{"compound": "amorphous In-Ga mixed oxide with a molar In-to-Ga ratio of 2:1", "system": "O atom (bonded to 4 In; 3.80 Å from the defect) at interstitial H (charge -1; as a hydroxyl; nearest metals Ga at 2.4 Å, In at 2.6 Å, In at 2.6 Å, Ga at 2.8 Å and In at 2.9 Å)", "method": "LAK on r2SCAN geometries", "remark": "such values missed their lab check; a learned potential made the glass; metals trap two of the electrons, and in HSE06 such forms are almost never as stable as charge +1", "quadrupole coupling C_Q of ¹⁷O [MHz]": 1.60}
{"compound": "MoOCl4 on C2H5/Mo(110) at a precoverage of 3.6 C2H5/nm²", "system": "1.12 nm² cell", "method": "rev-vdW-DF2", "remark": "the layer rearranges into a higher form than its reference, and a lower one may exist; an adsorbed state may be short-lived; it may split as it lands", "net Bader charge on the adsorbate [e]": -2.33, "work function change on adsorption [eV]": 1.36, "highest harmonic wavenumber of the adsorbate [cm-1]": 500}
{"compound": "Si(100)-(2×1), with one H on each dimer atom", "system": "reaction Si-H* + RuCp2 → Si-Ru(C5H5)* + CpH (ligand exchange on a hydrogen-ended surface), 1.18 nm² cell", "method": "HSE06-D3(BJ)//r2SCAN+rVV10", "remark": "not checked against measurements", "adsorption energy before reaction (negative if bound) [eV]": -0.68, "reaction energy (from the separated reactants to the separated products) [eV]": 1.34}
{"compound": "β-Ga2O3", "space_group": "C2/m", "system": "C_O, on the O site with 3 Ga neighbours at a mean 1.91 Å, net spin 0 μB at charge +4 and 1 μB at charge +3, in a metastable form at charge +4", "method": "HSE", "remark": "it has rearranged away from the named sites; one charge is never the lowest (negative U); an unsure charge correction; such energies were too low in their lab check", "vertical emission energy if radiative (electron capture at charge +4) [eV]": 0.51, "vertical photoionization energy (electron release from charge +3) [eV]": 3.55}
{"compound": "3C-SiC", "system": "(O_C–O_C) defect complex, in its lowest form at each charge", "method": "r²SCAN", "remark": "not checked against measurements", "relaxation volume (charge +2, Fermi level at the valence band top) [Å³]": 1.4, "relaxation volume (charge +2, Fermi level at the conduction band bottom) [Å³]": 0.5, "slope of the formation energy with tensile biaxial strain in the (001) plane (charge +2, Fermi level at the valence band top, minimum over orientations) [meV/%]": -85, "slope of the formation energy with tensile biaxial strain in the (001) plane (charge +2, Fermi level at the valence band top, maximum over orientations) [meV/%]": 91, "slope of the formation energy with tensile strain under uniaxial stress along [110] (charge +2, Fermi level at the valence band top, minimum over orientations) [meV/%]": -188, "slope of the formation energy with tensile strain under uniaxial stress along [110] (charge +2, Fermi level at the valence band top, maximum over orientations) [meV/%]": 98}
{"compound": "electron-impact ion-pair formation from gas-phase OCH2CF3 giving rearranged CF3CH2⁺ and O⁻", "system": "parent molecule: 2,2,2-trifluoroethoxyl radical", "method": "r2SCAN-D4//ωB97X-D3(BJ)", "remark": "not checked against measurements", "thermochemical threshold energy at 0 K [eV]": 11.46}
{"compound": "amorphous phase of In-Ga-Zn-O with 2:1:3 cation stoichiometry", "system": "O atom (neighbours Zn at 1.86 Å (which has 3 O), In at 2.15 Å (6 O), In at 2.17 Å (6 O), In at 2.31 Å (5 O); 2.54 Å from the defect) at an O vacancy (charge 0; the missing O was bonded to 2 In, 1 Ga and 1 Zn; nearest metals Ga at 1.7 Å, In at 2.1 Å, In at 2.4 Å, Zn at 2.7 Å and Zn at 2.9 Å)", "method": "r2SCAN ΔSCF", "remark": "not checked against measurements; a learned potential made the glass; it may ionize in a larger cell", "core-level O 1s binding-energy shift (relative to its element's mean in the defect-free film) [eV]": 0.28}
{"compound": "gas-phase dissociation AlH(NEtMe) → AlH + NEtMe", "method": "CCSD(T)//ωB97X-D3(BJ)", "remark": "not checked against measurements", "bond dissociation energy at 0 K [eV]": 2.47}
{"compound": "the gas-phase dissociative ionization e⁻ + IrF(CO)3 → Ir(CO)3⁺ + F + 2 e⁻", "method": "r2SCAN-D4//ωB97X-D3(BJ)", "remark": "not checked against measurements", "thermochemical threshold energy at 0 K [eV]": 12.62}
{"compound": "Al3Sc", "space_group": "Pm-3m", "system": "free-standing 1.18 nm thick (111) film, 5 atomic layers, with 3.5 N atoms/nm² adsorbed in an ordered layer on the top face, 300 K, current along [10-1]", "method": "PBEsol on rescaled r2SCAN geometries", "remark": "not checked against measurements", "ballistic conductance per width [G₀/nm]": 4.60, "ballistic conductance per cross-sectional area [×10¹⁵ S/m²]": 0.303, "ratio to the bulk's ballistic conductance per area": 0.526, "ratio to the bulk's conductivity (at the same constant relaxation time)": 0.254, "ratio to the clean film's ballistic conductance (along the same crystal direction)": 0.868}
{"compound": "gas-phase reaction ZnCl(StBu) → ZnCl + StBu", "method": "a collision-limit estimate on ωB97M-V//PBE0-D3(BJ)", "remark": "not checked against measurements", "log10 of an upper bound on the high-pressure rate constant in s⁻¹ (200 °C)": -18.2, "log10 of an upper bound on the high-pressure rate constant in s⁻¹ (300 °C)": -11.8, "log10 of an upper bound on the high-pressure rate constant in s⁻¹ (400 °C)": -7.3}
{"compound": "low quartz (SiO2)", "system": "(H_i–As_Si) defect complex, charge -1, spin 1/2, about C1 symmetry, nucleus: O with 1 Si at 1.58 Å and 1 As at 1.98 Å, 1.98 Å from the atom with the most spin", "method": "HSE", "remark": "this charge is never the stable one", "principal ¹⁷O hyperfine value (smallest in size) [MHz]": -48.1, "principal ¹⁷O hyperfine value (middle in size) [MHz]": -49.5, "principal ¹⁷O hyperfine value (largest in size) [MHz]": -72.4, "core-polarization part of the isotropic ¹⁷O hyperfine coupling [MHz]": 4.23}
{"compound": "monoclinic HfO2", "space_group": "P21/c", "system": "Cu_Hf, in its lowest form at each charge", "method": "HSE", "remark": "the spin is unsure; not checked against measurements", "relaxation volume (charge -1, Fermi level at the valence band top) [Å³]": -2.1, "relaxation volume (charge -1, Fermi level at the conduction band bottom) [Å³]": -2.2}
{"compound": "CO2 adsorbed on Rh(111) precovered with 9.9 O per nm²", "system": "1.01 nm² cell", "method": "RPBE//rev-vdW-DF2", "remark": "the same calculation in rev-vdW-DF2 missed its lab check on clean surfaces; the search may have missed a lower arrangement of the layer", "adsorption energy (negative if bound) [eV]": 0.11, "change in adsorption energy from the clean surface (positive if weaker) [eV]": 0.01}
{"compound": "free-standing hexagonal BN monolayer with one B atom replaced by W", "method": "r2SCAN+rVV10", "remark": "such values missed their lab check", "transition level above valence band (+2/+1) [eV]": -1.51, "transition level relative to the vacuum level (+2/+1) [eV]": -7.55, "transition level above valence band (+1/0) [eV]": 0.95, "transition level relative to the vacuum level (+1/0) [eV]": -5.09, "transition level above valence band (0/-1) [eV]": 4.57, "transition level relative to the vacuum level (0/-1) [eV]": -1.47}
{"compound": "CH3NC(CH3)NCH on Ir(111)", "method": "rev-vdW-DF2", "shortest bond from adsorbate C to surface Ir [Å]": 2.01, "shortest bond from adsorbate N to surface Ir [Å]": 2.07, "longest C-N bond length within the adsorbate [Å]": 1.46, "C-C bond length within the adsorbate [Å]": 1.50}
{"compound": "O interstitial in an amorphous Ga-Zn mixed oxide (Ga:Zn = 5:1 by moles of metal)", "system": "at a site where it rests at charge 0 as a peroxide ion, with O bonded to Ga at 1.90 Å, Ga at 2.23 Å, Zn at 2.36 Å, and O bonded to Ga at 1.96 Å, Ga at 2.08 Å", "method": "HSE06 (relaxed in HSE06)", "remark": "a learned potential made the glass; not checked against measurements, and a related check on crystals missed; one site in one model", "effective correlation energy U [eV]": -0.72}
{"compound": "gas-phase reaction CrO2Et2 → CrO2HEt + C2H4", "method": "CCSD(T)//PBE0-D3(BJ)", "remark": "not checked against measurements", "reaction enthalpy at 298 K [kJ/mol]": 111.9}
{"compound": "gaseous SbCl2Br", "system": "name: bromodichloroantimony", "method": "ωB97X-D3(BJ)", "Sb-Cl distance (center to ligand) [Å]": 2.320, "Sb-Br distance [Å]": 2.466, "Br-Sb-Cl angle [degrees]": 97, "Cl-Sb-Cl angle [degrees]": 97}
{"compound": "the aqueous cleavage of the Si-Si bond of SiH2(OH)-SiH2SiH3 (a cluster model of silicon) by F⁻", "system": "3 further explicit waters, etchant at 1 mol/L, associative path", "method": "r2SCAN-D4/SMD//B3LYP-D4", "remark": "this method missed its lab check", "Gibbs energy of the reactant complex relative to the separated reactants (25 °C) [kJ/mol]": 13.9, "Gibbs energy of the first transition state relative to the separated reactants (Si-F forms, 25 °C) [kJ/mol]": 42.4, "Gibbs energy of the first intermediate relative to the separated reactants (adduct, 25 °C) [kJ/mol]": 32.1, "Gibbs energy of the second transition state relative to the separated reactants (Si-Si breaks, 25 °C) [kJ/mol]": 45.9, "Gibbs energy of the second intermediate relative to the separated reactants (with the bond broken and a new group on the center, 25 °C) [kJ/mol]": 32.5, "Gibbs energy of the third transition state relative to the separated reactants (H transfer, 25 °C) [kJ/mol]": 23.8}
{"compound": "Ru(0001)-p(2×2)-O (θ = 1/4, hcp sites)", "system": "N atom (bonded to 2 C and Ti; one of 2 alike) of intact adsorbed Ti(NMe2)4, coverage 0.99 per nm²", "method": "r2SCAN+rVV10", "shortest bond length N-C [Å]": 1.44, "longest bond length N-C [Å]": 1.45, "bond length N-Ti [Å]": 1.90, "height above the adsorbate-free surface's top heavy atom [Å]": 2.6}
{"compound": "amorphous In-Zn oxide (In:Zn = 1:1)", "system": "Zn atom (bonded to 4 O; 3.68 Å from the defect) at an O vacancy holding one H (charge -1; as H on metal; the missing O was bonded to 1 In and 3 Zn; nearest metals Zn at 1.8 Å, Zn at 2.1 Å, In at 2.2 Å, Zn at 2.4 Å and Zn at 3.3 Å)", "method": "HSE06 on r2SCAN geometries", "remark": "such values missed their lab check; a learned potential made the glass; it may ionize in a larger cell; metals trap two of the electrons, and in HSE06 such forms are almost never as stable as charge +1", "quadrupole coupling C_Q of ⁶⁷Zn [MHz]": -14.9}
{"compound": "SiF3-OB(OH)2 + HF2⁻ reaction in water (Si–O cleavage, borosilicate glass cluster model)", "system": "3 further explicit waters, etchant at 1 mol/L, associative path", "method": "LC-ωPBE-D3(BJ)/SMD//B3LYP-D4", "remark": "this method missed its lab check", "Gibbs energy of the reactant complex relative to the separated reactants (25 °C) [kJ/mol]": 20.8, "Gibbs energy of the first intermediate relative to the separated reactants (adduct, 25 °C) [kJ/mol]": -25.9, "Gibbs energy of the second transition state relative to the separated reactants (Si-O forms and H transfer, 25 °C) [kJ/mol]": -2.9, "Gibbs energy of the second intermediate relative to the separated reactants (adduct, 25 °C) [kJ/mol]": -21.4, "Gibbs energy of the third transition state relative to the separated reactants (2 H transfers, 25 °C) [kJ/mol]": -18.0, "Gibbs energy of the third intermediate relative to the separated reactants (adduct, 25 °C) [kJ/mol]": -20.3}
{"compound": "pair of neutral Zn and Br atoms in vacuum", "system": "lowest electronic state found, classical scattering by the repulsive part of the potential, by centre-of-mass energy", "method": "scalar-relativistic MP2", "remark": "not checked against measurements", "momentum-transfer cross section (at 100 eV) [Å²]": 3.79, "momentum-transfer cross section (at 300 eV) [Å²]": 2.38, "momentum-transfer cross section (at 1000 eV) [Å²]": 1.35, "momentum-transfer cross section (at 3000 eV) [Å²]": 0.695}
{"compound": "N2O adsorbed on single-layer MoS2 without a substrate", "system": "coverage 0.72 per nm², intact", "method": "HSE06-D3//r2SCAN+rVV10", "remark": "not checked against measurements", "adsorption energy (negative if bound) [eV]": -0.22}
{"compound": "amorphous In-Ga mixed oxide with a molar In-to-Ga ratio of 1:1", "system": "Ga atom (bonded to 4 O; 3.69 Å from the defect) at an O vacancy holding one H (charge -1; as H on metal; the missing O was bonded to 2 In and 1 Ga; nearest metals In at 1.8 Å, In at 2.1 Å, Ga at 2.1 Å, In at 3.7 Å and Ga at 3.7 Å)", "method": "r²SCAN", "remark": "such values missed their lab check; a learned potential made the glass; metals trap two of the electrons, and in HSE06 such forms are almost never as stable as charge +1; the sign means little, as η is near 1", "quadrupole coupling C_Q of ⁷¹Ga [MHz]": -4.5, "field-gradient asymmetry η": 0.90}
{"compound": "the gas-phase protolysis In(CH3)3 + HI → In(CH3)2I + CH4", "method": "CCSD(T)//ωB97X-D3(BJ)", "remark": "the same calculation in ωB97M-V missed its lab check on activation energies; its basis overbinds saddles with such heavy atoms, so the barrier is probably too low", "activation enthalpy at 298 K (from separated reactants, singlet path) [kJ/mol]": 4.0}
{"compound": "H3O⁺-mediated B–N bond hydrolysis in B(OH)2–NHSiH3 (SiBN cluster model) in aqueous solution", "system": "3 further explicit waters, etchant at 1 mol/L, associative path", "method": "ωB97M-V/SMD//B3LYP-D4", "remark": "this method missed its lab check", "Gibbs energy barrier at 25 °C (largest rise from the reactants or any minimum reached first) [kJ/mol]": 48.4, "log10 of the Eyring rate per bond in s⁻¹ (25 °C, 1 mol/L of etchant)": 4.3, "log10 of the second-order Eyring rate constant per bond in L mol⁻¹ s⁻¹ (25 °C, dilute limit)": 4.3}
{"compound": "regular In-O bond near the a-HfO2/a-In2O3 interface", "system": "0.5 Å into the amorphous In2O3 from interface 1, total charge 0, reaction: among the atoms of In-O + H2, a step that breaks In-O, In-O, In-O, In-O, In-O, In-O and H-H and forms In-O, In-O, In-O, In-H, In-H, In-O, In-O, In-O and O-H", "method": "r2SCAN+rVV10 + transition-state theory with a kT/h prefactor", "remark": "one path at one site in one model; a more direct path may be much lower; not checked against measurements", "log10 of the zero-point-corrected forward rate per second (at 125 °C)": 2.7, "log10 of the zero-point-corrected forward rate per second (at 400 °C)": 7.1, "log10 of the zero-point-corrected reverse rate per second (at 125 °C)": -5.1, "log10 of the zero-point-corrected reverse rate per second (at 400 °C)": 2.5}
{"compound": "aqueous Si(NHSiH3)2(OH)-OSiH3 + HF reaction (Si–O cleavage, silicon oxynitride cluster model)", "system": "3 further explicit waters, etchant at 1 mol/L, associative path", "method": "ωB97M-V/C-PCM//B3LYP-D4", "remark": "this method missed its lab check", "Gibbs energy of the reactant complex relative to the separated reactants (25 °C) [kJ/mol]": 42.2, "Gibbs energy of the first transition state relative to the separated reactants (Si-F forms and 2 H transfers, 25 °C) [kJ/mol]": 61.4, "Gibbs energy of the first intermediate relative to the separated reactants (adduct, 25 °C) [kJ/mol]": 53.8, "Gibbs energy of the second intermediate relative to the separated reactants (adduct, 25 °C) [kJ/mol]": 44.1, "Gibbs energy of the third transition state relative to the separated reactants (Si-O breaks, 25 °C) [kJ/mol]": 44.0, "Gibbs energy of the product complex relative to the separated reactants (25 °C) [kJ/mol]": 15.1}
{"compound": "alpha-As2Se3", "system": "Hf_As, on the 4e site with 3 Se neighbours at a mean 2.42 Å", "method": "HSE", "remark": "a charge may not be stable; this method missed its lab check", "lowest stable charge [e]": -3}
{"compound": "monoclinic (P21/c) Hf0.5Zr0.5O2 where Ga occupies 6.25% of the cation sites and F occupies 3.12% of the anion sites", "system": "stress-free, one quasi-random Hf15Zr15Ga2O62F2 cell", "method": "r2SCAN+rVV10", "effective coordination number of O": 3.4, "mean bond length of O [Å]": 2.120, "effective coordination number of F": 3.0, "mean bond length of F [Å]": 2.225}